DFT results

| Crystal | Space group | System | observed | Method | Remark | Result |
|---|---|---|---|---|---|---|
| ordered Al1.5In0.5S3 | Cm, #8 | +2% isotropic strain within the (001) plane | - | DFT-r2SCAN | - | atomic volume 26.4 Å³/atom |
| ICl | P2_1/c, #14 | - | - | MACE-MPA-0+D3(BJ) (machine-learned potential) | - | lowest zone-center optical phonon frequency (negative if imaginary) 25.04 cm⁻¹ |
| CsRbTeF6 | P3, #143 | +1% (0001) biaxial strain, out-of-plane dimension fixed | - | DFT-PBEsol | - | lowest zone-center optical phonon frequency (negative if imaginary) 35.39 cm⁻¹; average electronic part of the relative permittivity 2.446; long-wavelength index of refraction (isotropic average) 1.564; extraordinary minus ordinary refractive index -0.054 |
| ordered Si0.5Ge0.5O2 | C222_1, #20 | - | - | DFT-r2SCAN | - | calculated bandgap energy 5.11 eV |
| HfVPtS6 | P3m1, #156 | - | - | rVV10 | - | lowest zone-center optical phonon frequency (negative if imaginary) -137.3 cm⁻¹ |
| ZnTe | P6_422, #181 | uniaxially strained by +1.5% along [0001] | unstrained ZnTe (cubic, F-43m): band gap = 2.26 eV (300 K) | DD-RSH-CAM | - | calculated minimum direct energy gap 1.437 eV |
| Sc4Bi2AsTe | Cmmm, #65 | - | - | DFT-PBEsol | - | longitudinal wave speed cL in a polycrystal 4.278 km/s; transverse elastic wave velocity in the polycrystal 2.429 km/s; ΘD (elastic) 278.0 K |
| CdZn2Ga | P4/mmm, #123 | in the unit cell of AuZn2Ga | - | vdW-DF3-opt1 | - | DOS within ~0.2 eV of EF 0.256 states/eV per atom |
| CsK2Al3Bi3H3 | R3 | - | - | DFT-HSE06 | - | calculated bandgap energy 1.20 eV |
| MnMoN2 | P6_3/mmc, #194 | - | - | DFT-HSE06 | not the ground state | calculated bandgap energy 0.72 eV |
| BeHg3S4 | P-43m, #215 | - | - | HISS+SOC | - | CBM effective mass 0.17 m_0 |
| stannite CuZn2InS4 | I-42m | +2.4% uniaxial strain along [110] | - | DFT-r2SCAN | - | strain energy 3.017 meV/atom; tension-positive uniaxial stress 1.977 GPa |
| CaAgGaAl2 | I4mm | - | - | DFT-r2SCAN | - | electrical resistivity at 300 K 12.4 μΩ·cm |
| CdPbSeTe | P3m1 | at 4.5 GPa | - | vdW-DF3-opt1 | doubtful: the gap is so narrow that the bands may be crossed or inverted | calculated minimum direct energy gap 0.285 eV |
| ordered KBa0.5Sr0.5I3 | R3, #146 | - | - | PET-MAD-S 1.6 (machine-learned potential) | - | heat of formation -2.02 eV atom⁻¹ |
| TaAl | P6_3/mmc, #194 | - | - | DFT-HSE06 | - | DOS within ~0.2 eV of EF 0.329 states/eV per atom; avg. Fermi velocity vF 7.267 10⁵ m/s |